Relaxed structures from a DFT study of Cu on Ga's site at the Ga core of the 30° Shockley partial in GaP (F-43m)

They can include metastable forms and reference structures, such as a clean host or a free molecule. Learned potentials proposed many of the starting structures, and made any amorphous part.

The defect in the dipole's cell (CuGa287P288, charge +1, net moment 1 μB), relaxed in r2SCAN:
576
Lattice="20.6184 -18.908 0.9328 19.5518 18.908 -0.8187 0 0 15.4207" pbc="T T T"
P 12.014 9.047 -0.339
Ga 27.622 9.818 -0.278
P 16.532 5.897 -0.171
Ga 25.435 6.675 -0.184
P 18.738 9.035 -0.157
P 25.409 9.029 -0.197
Ga 14.256 9.833 -0.23
P 14.279 12.205 -0.215
P 21.065 2.741 -0.054
Ga 16.597 3.54 -0.104
Ga 23.279 3.528 -0.073
P 23.22 5.886 -0.136
Ga 18.763 6.675 -0.138
Ga 20.965 9.815 -0.15
P 20.967 12.175 -0.122
Ga 16.525 12.976 -0.137
Ga 23.188 12.958 -0.147
P 16.587 15.338 -0.064
P 23.211 15.317 -0.079
Ga 18.831 16.136 -0.032
P 12.472 -0.444 0.143
P 18.966 -0.401 0.072
Ga 14.627 0.396 0.059
Ga 21.18 0.383 0.059
Ga 12.493 -2.811 0.279
Ga 25.81 -2.756 0.254
P 28.165 -6.673 0.399
Ga 10.315 -6.064 0.449
P 30.419 -3.45 0.411
Ga 30.402 -5.839 0.492
P 10.346 -3.749 0.455
P 8.071 -6.748 0.567
Ga 5.864 -2.793 0.684
Ga 32.687 -2.692 0.808
P 5.908 -0.415 0.818
Ga 3.76 0.423 0.918
P 39.628 -0.403 1.038
Ga 37.421 0.401 1.083
P 4.062 2.771 1.149
P 32.852 -0.341 1.176
Ga 6.331 3.541 1.218
P 6.385 5.903 1.32
Ga 33.161 3.605 1.427
P 33.2 5.952 1.471
Ga 8.639 6.66 1.503
P 9.214 -0.606 1.615
P 10.986 2.696 1.627
P 30.948 2.888 1.614
Ga 28.754 6.724 1.617
P 28.743 9.069 1.632
Ga 10.892 9.858 1.564
Ga 13.213 3.53 1.737
P 13.161 5.893 1.662
P 26.554 5.904 1.737
Ga 15.398 6.68 1.739
P 15.383 9.044 1.711
Ga 24.298 9.811 1.739
P 17.722 2.747 1.849
Ga 26.602 3.545 1.802
P 19.882 5.889 1.799
Ga 22.105 6.671 1.792
P 22.077 9.029 1.775
Ga 17.62 9.822 1.766
P 17.635 12.185 1.792
P 24.293 12.168 1.764
Ga 19.867 12.97 1.814
P 28.868 -0.392 1.933
P 24.397 2.747 1.861
Ga 19.945 3.53 1.862
P 19.918 15.332 1.887
Ga 22.145 16.13 1.875
P 15.652 -0.4 2.04
P 22.302 -0.407 2.001
Ga 11.304 0.372 1.996
Ga 17.864 0.392 2.002
Ga 24.502 0.389 1.985
P 18.011 -16.141 2.104
Ga 20.236 -15.343 2.078
P 20.228 -3.546 2.116
Ga 15.778 -2.759 2.137
Ga 22.45 -2.763 2.125
P 20.297 -12.983 2.159
Ga 15.864 -12.18 2.215
Ga 22.529 -12.198 2.173
P 15.867 -9.826 2.242
P 22.549 -9.836 2.204
Ga 18.088 -9.044 2.202
P 18.064 -6.686 2.189
P 24.774 -6.693 2.228
Ga 20.287 -5.904 2.177
P 13.573 -3.563 2.223
P 26.966 -3.541 2.216
Ga 30.93 0.626 2.225
Ga 24.784 -9.056 2.25
Ga 13.612 -5.922 2.263
Ga 27.009 -5.903 2.3
Ga 9.19 -2.894 2.307
Ga 29.195 -2.713 2.262
P 29.279 -9.866 2.397
Ga 11.417 -9.076 2.37
P 11.404 -6.727 2.397
P 31.531 -6.667 2.449
Ga 6.957 -5.967 2.509
Ga 33.783 -5.909 2.64
P 6.974 -3.614 2.559
Ga 7.213 0.388 2.628
P 33.838 -3.544 2.711
Ga 36.105 -2.775 2.806
P 2.733 -0.409 2.849
Ga 0.536 0.405 2.895
P 36.335 -0.415 2.999
Ga 34.145 0.371 3.069
P 7.5 2.707 3.133
P 34.252 2.757 3.307
Ga 32.098 6.726 3.418
Ga 9.779 3.443 3.48
P 9.774 5.833 3.462
P 29.86 6.019 3.544
P 12.014 9.042 3.516
Ga 29.883 3.698 3.553
Ga 12.012 6.662 3.565
Ga 14.257 9.825 3.628
Ga 27.631 9.831 3.578
P 14.279 12.193 3.645
P 14.349 2.742 3.708
P 27.727 2.759 3.718
P 16.525 5.892 3.684
P 23.226 5.892 3.72
Ga 18.758 6.674 3.717
Ga 25.441 6.684 3.669
P 18.738 9.035 3.697
P 25.415 9.04 3.658
Ga 20.967 9.819 3.705
P 20.978 12.182 3.732
Ga 16.522 12.969 3.722
Ga 23.203 12.969 3.707
P 21.072 2.745 3.802
Ga 16.585 3.531 3.755
Ga 23.284 3.534 3.781
P 16.58 15.331 3.8
P 23.255 15.334 3.774
Ga 18.819 16.13 3.828
P 19.001 -0.401 3.928
P 25.607 -0.405 3.937
Ga 14.474 0.392 3.937
Ga 21.205 0.389 3.92
Ga 27.801 0.379 3.877
P 21.336 -16.138 3.998
Ga 16.909 -15.343 4.048
Ga 23.575 -15.341 4.016
Ga 19.113 -2.758 4.036
P 12.231 -0.419 4.041
P 16.965 -12.98 4.125
P 23.642 -12.981 4.103
Ga 19.188 -12.192 4.094
P 19.2 -9.831 4.126
Ga 21.428 -9.048 4.128
P 21.41 -6.688 4.113
Ga 16.954 -5.905 4.119
Ga 23.641 -5.91 4.14
P 23.585 -3.55 4.073
P 16.9 -3.548 4.062
Ga 12.44 -2.773 4.138
Ga 25.812 -2.758 4.11
Ga 25.885 -12.201 4.17
P 25.916 -9.834 4.191
Ga 14.76 -9.048 4.182
P 14.738 -6.696 4.175
P 12.547 -9.843 4.265
Ga 28.159 -9.049 4.298
P 28.171 -6.669 4.25
Ga 10.26 -5.903 4.314
Ga 30.41 -5.837 4.34
P 10.222 -3.513 4.326
P 30.439 -3.445 4.251
P 8.062 -6.724 4.425
Ga 5.936 -2.795 4.534
Ga 32.733 -2.739 4.644
P 6.186 -0.426 4.63
Ga 3.939 0.395 4.743
Ga 31.015 0.624 4.72
P 39.592 -0.409 4.911
P 33.072 -0.412 5.021
Ga 37.401 0.403 4.961
P 4.091 2.758 4.995
Ga 6.348 3.529 5.058
P 6.395 5.897 5.164
Ga 33.195 3.62 5.254
P 33.214 5.963 5.323
P 31.001 2.87 5.426
Ga 8.643 6.66 5.351
Ga 10.893 9.857 5.417
P 10.943 2.671 5.508
P 13.148 5.877 5.523
Ga 28.752 6.739 5.491
P 28.743 9.079 5.497
Ga 13.192 3.507 5.603
Ga 26.605 3.547 5.629
P 26.555 5.906 5.591
Ga 15.39 6.67 5.597
Ga 22.105 6.672 5.645
P 15.38 9.036 5.569
P 22.076 9.029 5.63
Ga 17.618 9.817 5.622
Ga 24.296 9.809 5.595
P 17.636 12.18 5.648
P 24.288 12.163 5.625
P 17.726 2.749 5.701
P 24.402 2.747 5.717
Ga 19.947 3.533 5.715
P 19.883 5.891 5.653
Ga 19.869 12.968 5.667
P 19.924 15.331 5.737
Ga 22.152 16.135 5.718
P 15.669 -0.404 5.838
P 29.085 -0.337 5.78
Ga 17.873 0.394 5.826
Ga 20.233 -15.338 5.934
P 22.316 -0.403 5.871
Ga 24.522 0.39 5.853
P 18.008 -16.138 5.958
P 20.296 -12.978 6.014
Ga 22.527 -12.188 6.029
P 18.067 -6.682 6.05
Ga 20.291 -5.901 6.036
P 13.575 -3.566 6.045
P 20.233 -3.542 5.978
Ga 15.779 -2.762 5.977
Ga 22.456 -2.761 5.984
Ga 11.175 0.363 6.046
Ga 15.876 -12.173 6.067
P 15.872 -9.82 6.101
P 22.552 -9.827 6.059
Ga 18.093 -9.039 6.06
Ga 24.789 -9.046 6.107
P 24.786 -6.681 6.082
Ga 13.617 -5.924 6.103
P 26.997 -3.52 6.064
Ga 29.232 -2.682 6.1
P 29.28 -9.867 6.249
Ga 11.42 -9.076 6.191
P 11.407 -6.73 6.189
Ga 27.024 -5.889 6.151
P 31.531 -6.668 6.304
Ga 6.952 -5.978 6.38
Ga 9.158 -2.891 6.376
Ga 33.785 -5.923 6.502
P 6.95 -3.63 6.455
P 33.841 -3.559 6.576
P 2.765 -0.402 6.644
Ga 36.103 -2.774 6.672
Ga 0.563 0.406 6.711
Ga 7.083 0.406 6.682
P 36.317 -0.409 6.889
Ga 34.138 0.433 6.939
P 7.462 2.736 7.011
P 9.156 -0.599 7.062
P 34.261 2.789 7.159
Ga 9.756 3.463 7.349
P 9.765 5.847 7.321
Ga 32.099 6.737 7.267
Ga 29.89 3.617 7.361
P 29.881 5.962 7.391
Ga 12.008 6.667 7.422
P 12.012 9.047 7.372
Ga 27.623 9.818 7.442
P 16.53 5.899 7.54
Ga 25.435 6.676 7.522
P 25.409 9.03 7.514
Ga 14.258 9.824 7.487
P 14.283 12.192 7.506
P 14.371 2.742 7.561
P 27.72 2.78 7.568
Ga 16.595 3.542 7.607
Ga 23.281 3.532 7.633
P 23.22 5.889 7.575
Ga 18.761 6.677 7.572
P 18.737 9.036 7.554
Ga 20.964 9.816 7.561
P 20.967 12.176 7.59
Ga 16.527 12.97 7.578
Ga 23.188 12.959 7.564
P 23.211 15.318 7.633
Ga 27.903 0.432 7.677
P 21.067 2.743 7.656
P 16.592 15.333 7.656
Ga 18.836 16.133 7.683
P 21.344 -16.137 7.846
P 18.969 -0.398 7.785
P 25.697 -0.394 7.777
Ga 14.624 0.397 7.769
Ga 21.184 0.386 7.775
Ga 16.928 -15.334 7.907
Ga 23.584 -15.343 7.86
P 16.885 -3.541 7.919
P 23.605 -3.539 7.927
Ga 19.102 -2.755 7.891
P 12.47 -0.444 7.854
P 16.97 -12.975 7.981
P 23.646 -12.982 7.95
Ga 19.194 -12.188 7.952
Ga 25.89 -12.21 8.019
P 19.206 -9.828 7.982
P 25.917 -9.839 8.044
Ga 14.752 -9.044 8.036
Ga 21.434 -9.043 7.984
P 14.725 -6.688 8.033
P 21.42 -6.683 7.968
Ga 16.944 -5.9 7.975
Ga 23.652 -5.901 7.995
Ga 12.492 -2.81 7.99
Ga 25.838 -2.752 7.959
P 12.53 -9.82 8.119
P 28.168 -6.673 8.106
P 30.423 -3.458 8.109
Ga 28.159 -9.054 8.152
Ga 10.315 -6.063 8.161
Ga 30.407 -5.851 8.198
P 10.346 -3.748 8.167
P 8.071 -6.747 8.284
Ga 5.864 -2.793 8.396
Ga 32.701 -2.77 8.492
P 5.907 -0.415 8.531
Ga 3.76 0.423 8.633
P 32.974 -0.405 8.825
P 39.648 -0.406 8.76
Ga 37.451 0.404 8.81
P 4.061 2.772 8.861
Ga 6.331 3.541 8.928
P 6.385 5.904 9.031
Ga 33.222 3.625 9.119
P 33.211 5.965 9.175
Ga 8.639 6.661 9.214
P 9.213 -0.605 9.326
Ga 30.995 0.632 9.302
P 10.985 2.696 9.338
P 30.993 2.917 9.318
Ga 28.763 6.706 9.34
Ga 10.891 9.859 9.276
Ga 13.212 3.531 9.448
P 13.16 5.893 9.374
P 26.556 5.906 9.444
P 15.383 9.043 9.428
P 28.748 9.056 9.352
Ga 24.297 9.811 9.45
Ga 26.599 3.551 9.496
P 19.881 5.89 9.508
Ga 15.398 6.68 9.453
Ga 22.104 6.672 9.501
P 22.077 9.03 9.485
Ga 17.62 9.822 9.479
P 17.635 12.184 9.508
P 24.293 12.168 9.475
Ga 19.867 12.969 9.527
P 17.721 2.748 9.558
P 24.401 2.746 9.564
Ga 19.944 3.532 9.57
P 19.918 15.331 9.604
Ga 22.146 16.13 9.589
P 15.649 -0.4 9.749
P 22.334 -0.402 9.703
P 28.983 -0.378 9.708
Ga 11.303 0.372 9.707
Ga 17.859 0.393 9.711
Ga 24.547 0.39 9.684
P 18.019 -16.137 9.817
Ga 20.245 -15.34 9.79
P 20.237 -3.541 9.825
Ga 15.777 -2.759 9.847
Ga 22.461 -2.759 9.833
P 20.301 -12.979 9.87
Ga 15.878 -12.173 9.923
Ga 22.533 -12.194 9.884
P 22.554 -9.831 9.914
Ga 18.093 -9.039 9.912
P 18.069 -6.682 9.899
P 24.785 -6.683 9.938
Ga 20.293 -5.9 9.887
P 13.572 -3.564 9.934
P 26.992 -3.525 9.928
P 15.872 -9.821 9.951
Ga 24.79 -9.049 9.961
Ga 13.612 -5.924 9.974
Ga 27.022 -5.894 10.01
Ga 9.19 -2.893 10.018
Ga 29.241 -2.737 9.991
P 29.278 -9.865 10.109
Ga 11.419 -9.08 10.08
P 11.404 -6.731 10.109
P 31.527 -6.663 10.166
Ga 6.957 -5.965 10.222
P 6.974 -3.613 10.271
Ga 7.214 0.389 10.339
Ga 33.78 -5.914 10.357
P 33.83 -3.544 10.431
Ga 36.097 -2.774 10.518
P 2.734 -0.409 10.566
Ga 0.538 0.405 10.618
P 36.311 -0.408 10.703
Ga 34.136 0.426 10.798
P 7.5 2.708 10.844
P 34.26 2.79 11.026
Ga 32.1 6.708 11.132
Ga 9.78 3.444 11.191
P 9.774 5.835 11.173
P 12.013 9.045 11.228
Ga 29.871 3.607 11.311
P 29.877 5.951 11.258
Ga 12.012 6.664 11.276
Ga 14.254 9.831 11.343
Ga 27.631 9.827 11.289
P 14.349 2.742 11.418
P 27.696 2.772 11.429
P 16.525 5.891 11.396
P 23.225 5.891 11.427
Ga 18.758 6.673 11.428
Ga 25.439 6.683 11.378
P 18.738 9.034 11.409
P 25.414 9.039 11.367
Ga 20.967 9.818 11.416
P 14.274 12.203 11.364
P 20.979 12.181 11.443
Ga 16.519 12.976 11.435
Ga 23.203 12.968 11.418
P 21.071 2.744 11.507
Ga 16.585 3.53 11.466
Ga 23.283 3.533 11.486
P 16.57 15.339 11.515
P 23.257 15.333 11.486
Ga 18.812 16.132 11.54
P 19.002 -0.403 11.629
P 25.651 -0.4 11.636
Ga 14.473 0.391 11.647
Ga 21.207 0.387 11.615
Ga 27.848 0.427 11.644
P 21.337 -16.137 11.713
Ga 23.576 -15.34 11.728
Ga 19.113 -2.76 11.743
Ga 16.926 -15.334 11.764
P 16.967 -12.975 11.837
P 23.643 -12.979 11.815
Ga 19.192 -12.189 11.806
P 19.202 -9.828 11.837
Ga 21.431 -9.045 11.838
P 21.414 -6.684 11.823
Ga 16.952 -5.909 11.828
P 16.9 -3.551 11.771
P 23.595 -3.544 11.782
Ga 12.439 -2.774 11.849
Ga 25.825 -2.753 11.823
P 12.23 -0.42 11.752
Ga 25.885 -12.2 11.881
P 25.915 -9.832 11.902
Ga 14.758 -9.057 11.892
P 14.736 -6.702 11.885
Ga 23.646 -5.905 11.851
P 12.544 -9.856 11.975
Ga 28.158 -9.048 12.01
P 28.168 -6.667 11.965
Ga 10.26 -5.906 12.024
P 10.222 -3.515 12.036
P 30.43 -3.444 11.99
P 8.062 -6.726 12.136
Ga 30.405 -5.838 12.064
Ga 5.936 -2.793 12.245
Ga 32.706 -2.69 12.344
P 6.188 -0.425 12.341
Ga 3.942 0.396 12.456
P 39.567 -0.405 12.624
P 32.942 -0.325 12.65
Ga 37.365 0.404 12.685
P 4.092 2.759 12.707
Ga 6.349 3.53 12.769
P 6.396 5.898 12.875
Ga 33.158 3.592 12.989
P 33.198 5.944 13.042
Cu 30.97 0.524 13.115
Ga 8.644 6.662 13.062
Ga 10.893 9.861 13.13
P 10.944 2.672 13.218
P 30.981 2.775 13.17
P 13.149 5.877 13.233
Ga 28.758 6.714 13.199
P 28.745 9.061 13.2
Ga 13.193 3.507 13.313
P 26.551 5.907 13.3
Ga 15.391 6.671 13.307
P 15.38 9.037 13.279
P 22.076 9.027 13.34
Ga 17.618 9.819 13.332
Ga 24.296 9.807 13.305
P 24.288 12.162 13.335
P 17.727 2.747 13.41
P 24.389 2.744 13.422
Ga 19.948 3.53 13.423
Ga 26.587 3.552 13.363
P 19.883 5.888 13.362
Ga 22.105 6.67 13.355
P 17.636 12.182 13.356
Ga 19.868 12.969 13.376
P 19.922 15.332 13.445
Ga 22.15 16.135 13.427
P 15.67 -0.406 13.546
Ga 17.874 0.391 13.531
Ga 24.506 0.386 13.542
Ga 20.23 -15.34 13.649
P 22.303 -0.408 13.563
P 28.991 -0.307 13.576
P 18.001 -16.139 13.678
P 20.294 -12.979 13.727
Ga 22.526 -12.189 13.741
Ga 20.287 -5.906 13.745
P 20.228 -3.547 13.685
Ga 15.778 -2.764 13.686
Ga 22.451 -2.764 13.689
Ga 15.867 -12.188 13.783
P 15.865 -9.831 13.813
P 22.55 -9.828 13.77
Ga 18.088 -9.046 13.771
Ga 24.788 -9.047 13.818
P 18.063 -6.688 13.76
P 24.783 -6.681 13.794
Ga 13.616 -5.928 13.813
P 13.575 -3.57 13.755
P 26.987 -3.517 13.785
Ga 29.223 -2.668 13.847
Ga 11.176 0.363 13.757
Ga 11.418 -9.085 13.902
P 11.407 -6.737 13.899
Ga 27.021 -5.889 13.868
P 29.281 -9.864 13.961
P 31.527 -6.663 14.021
Ga 6.951 -5.977 14.088
Ga 9.158 -2.891 14.085
Ga 33.771 -5.887 14.21
P 6.951 -3.629 14.164
P 33.811 -3.509 14.292
Ga 36.081 -2.756 14.382
P 2.759 -0.401 14.352
Ga 0.554 0.405 14.418
Ga 7.086 0.407 14.392
P 36.232 -0.391 14.596
Ga 34.009 0.429 14.663
P 7.463 2.736 14.721
P 9.158 -0.599 14.771
P 34.237 2.786 14.889
P 9.766 5.848 15.03
Ga 32.084 6.724 14.988
Ga 9.757 3.464 15.06
Ga 29.879 3.578 15.096
P 29.87 5.941 15.1
Ga 12.009 6.667 15.131
P 14.373 2.741 15.271
P 27.692 2.769 15.284
Ga 27.781 0.409 15.422
P 25.599 -0.405 15.491
P 21.342 -16.139 15.557
Ga 16.904 -15.342 15.624
Ga 23.583 -15.344 15.571
P 23.584 -3.551 15.637
P 16.883 -3.545 15.628
Ga 19.1 -2.758 15.6
P 16.962 -12.981 15.696
P 23.645 -12.983 15.661
Ga 19.186 -12.193 15.663
Ga 25.89 -12.211 15.729
P 19.2 -9.833 15.693
Ga 14.747 -9.051 15.749
Ga 21.428 -9.05 15.695
P 14.722 -6.693 15.743
P 21.411 -6.69 15.679
Ga 16.941 -5.904 15.685
Ga 23.641 -5.909 15.706
P 12.524 -9.829 15.831
P 25.916 -9.841 15.755
Ga 28.157 -9.053 15.863
